r²SCAN+rVV10 with HSE06 band edges gives an Ar(111) (Fm-3m)/Al2O3(0001) (R-3c) junction a band offset VBM(Ar) − VBM(Al2O3) of -3.75 eV and a band offset CBM(Ar) − CBM(Al2O3) of -1.54 eV.
r²SCAN+rVV10 gives Fm-3m CoSi2(111) on Pmc21 ScAlN2(110) [wurtzite (10-10)] a shortest interfacial contact distance of 1.79 Å and a dipole potential step across the interface of 2.79 eV.
r²SCAN+rVV10 with HSE06 band edges predicts that a SnSe2/BiOBr heterobilayer (remark: this method failed a lab check: barrier for holes) has a band offset VBM(BiOBr) − VBM(SnSe2) of -1.44 eV.
r2SCAN predicts that the amorphous SiO2/HfO2 interface modified by an oxide layer of 75 at.% Al and 25 at.% Ho on a cation basis (remark: a learned potential made the glass) has a thickness increase of 2.10 Å and an E_form per cation w.r.t. crystalline oxide of 0.302 eV.
r²SCAN+rVV10 predicts that a film of Zn3Mo2O9(001) (P21/m) on TeO3(11-20) (R-3c) has an ideal work of separation (W_sep) of 1.51 J m-2, a shortest interfacial contact distance of 1.89 Å and a dipole potential step across the interface of -0.784 eV.
r²SCAN+rVV10 gives a film of CuTe(001) (Pmmn) on Al2O3(0001) (R-3c) (remark: this method failed a lab check: work of separation) an ideal work of separation (W_sep) of 0.438 J m-2.
r²SCAN with HSE06 band edges predicts that V3Ti on amorphous HfO2 (remark: a learned potential made the glass; doubtful) has an EF − Ev at the interface of 4.28 eV.
r²SCAN+rVV10 gives a film of YVO4(100) (I41/amd) on GeTe(111) (Fm-3m) an ideal work of separation (W_sep) of 0.300 J m-2, a shortest interfacial contact distance of 2.06 Å and a dipole potential step across the interface of -0.124 eV.
r2SCAN predicts that NbTi5C3 (space group #12) has a density of 5.10 g/cc, a ΔE vs. competing phases of 42 meV/atom, an atomization energy per atom of 6.56 eV/atom and a density of states at the Fermi level of 0.56 per eV per atom.
r²SCAN+rVV10 with HSE06 band edges gives the Ti5Si3(0001) (P63/mcm)/HfO2(101) (P42/nmc) interface (remark: this method failed a lab check: a barrier's change between two metals on one substrate) an Ec − EF at the interface of 1.42 eV and an EF − Ev at the interface of 4.88 eV.
r²SCAN+rVV10 gives a film of ZnCl2(010) (Pna21) on InGaSb2(100) (P-4m2) [zincblende (110)], coincidence cell 3 an ideal work of separation (W_sep) of 0.557 J m-2, a shortest interfacial contact distance of 2.54 Å and a dipole potential step across the interface of 1.52 eV.
r²SCAN+rVV10 with HSE06 band edges predicts that a Si(100) (Fd-3m)/OsAs2(101) (Pnnm) junction has a band offset VBM(Si) − VBM(OsAs2) of -0.00906 eV and a band offset CBM(Si) − CBM(OsAs2) of -0.147 eV.